DFT results

Within r2SCAN+U, La2MgVO6 in P21/c is found to have a conduction-band effective mass of 3.80 m_0.
Within r2SCAN+U, MnTiTaO6 in P4_2nm, No. 102 is found to have a conduction-band effective mass of 15.00 m_0.
Within r²SCAN, Zn3Se2S in Cc, No. 9 is found to have a conduction-band effective mass of 0.16 m_0.
Within r²SCAN, CsNi2S3 in P-3m1, No. 164 is found to have a conduction-band effective mass of 0.79 m_0.
CuSe3Br in Pmna, No. 53 was studied in r²SCAN, where its conduction-band effective mass equals 0.83 m_0.
Within r²SCAN, CsAuSiH6 in P1, No. 1 is found to have a conduction-band effective mass of 0.81 m_0.
Within r²SCAN, LiLa3SnS7 in P6_3, No. 173 is found to have a conduction-band effective mass of 1.40 m_0.
Within r2SCAN+U, Cs2NaNiF6 in C2/m is found to have a conduction-band effective mass of 13.00 m_0.